Calculations on CaNiF₅ [C2/c] with r2SCAN+U yield a lowest optical vibration at Γ in either order of -28 cm⁻¹.